Computed values

| compound | space group | case | theory | remark | result |
|---|---|---|---|---|---|
| cubic carbon (C) | Fd-3m, No. 227 | point defect Se(C), spin-1/2 center with charge -1, near-Cs symmetry | PBEsol on HSE06 geometries | this charge is never the stable one; probably depends on the cell's size | combined contribution of all carbon atoms to the net spin magnetisation 0.83 electrons; combined contribution of all selenium atoms to the net spin magnetisation 0.17 electrons |
| 4H-SiC | P63mc | Si on C's site next to Ti on Si's site, 4H polytype, charge +1, spin 1/2, on the quasi-cubic site of C and the quasi-cubic site of Si, about C3v symmetry | r2SCAN on HSE06 geometries | - | combined contribution of all carbon atoms to the net spin magnetisation 0.33 electrons; combined contribution of all silicon atoms to the net spin magnetisation 0.48 electrons; combined contribution of all titanium atoms to the net spin magnetisation 0.19 electrons |
| orthorhombic hafnium oxide (HfO2) | Pca2_1, No. 29 | nearest-neighbor C(O)–Ta(Hf) pair, S = 1/2 center of charge 0 and roughly C1 symmetry, on the O site coordinated by 3 Hf at 2.10 Å on average | r2SCAN on HSE06 geometries | this charge is never the stable one; the electron may be partly the host's own | combined contribution of all carbon atoms to the net spin magnetisation 0.67 electrons; combined contribution of all hafnium atoms to the net spin magnetisation 0.02 electrons; combined contribution of all oxygen atoms to the net spin magnetisation 0.24 electrons; combined contribution of all tantalum atoms to the net spin magnetisation 0.07 electrons |
| monoclinic zirconia | P2_1/c, No. 14 | nearest-neighbor C(O)–Sr(Zr) pair, S = 1/2 center of charge +1 and roughly C1 symmetry, on the O site coordinated by 3 Zr at 2.09 Å on average | PBEsol on HSE06 geometries | this charge is never the stable one | combined contribution of all carbon atoms to the net spin magnetisation 0.49 electrons; combined contribution of all oxygen atoms to the net spin magnetisation 0.32 electrons; combined contribution of all strontium atoms to the net spin magnetisation 0.01 electrons; combined contribution of all zirconium atoms to the net spin magnetisation 0.18 electrons |
| ordered Hf0.5Zr0.5O2 | Pc, No. 7 | nearest-neighbor C(O)–Y(Zr) pair, polar o-phase, (001) planes stacked Hf/Zr/Hf/Zr, q = 0, spin state S = 1/2, O site with a first shell of 2 Hf + 1 Zr at d_avg = 2.11 Å, local symmetry ~C1 | HSE06 | this charge is never the stable one | combined contribution of all carbon atoms to the net spin magnetisation 0.64 electrons; combined contribution of all hafnium atoms to the net spin magnetisation 0.06 electrons; combined contribution of all oxygen atoms to the net spin magnetisation 0.23 electrons; combined contribution of all yttrium atoms to the net spin magnetisation 0.05 electrons; combined contribution of all zirconium atoms to the net spin magnetisation 0.02 electrons |